Calculated properties

formula, symmetry, method, E_f [eV atom⁻¹]
SrPtSe2, R-3, DFT-r2SCAN, -1.1
BiSc2F3, P6_3/mmc, r2SCAN+rVV10, -2.9
Mn2Ga2Sn3Si2, I4/mmm, DFT-PBEsol, -0.2
BiIr2O7, Imma, r2SCAN+rVV10, -0.9
Sr2ZnGeS5, Pbca, DFT-r2SCAN, -1.5
La2NbO5, I4/m, DFT-r2SCAN, -3.4
Ca3TiO5, P21/m, DFT-r2SCAN, -3.3
InGa2Ge3, P-3m1, DFT-r2SCAN, 0.0
MgTiO2, P-1, DFT-HSE06, -2.6
ZnAuF3, Pbca, DFT-r2SCAN, -1.8
Sr3Sn, Pm-3m, DFT-r2SCAN, -0.4
Pt2InSb, P-6m2, r2SCAN+rVV10, -0.6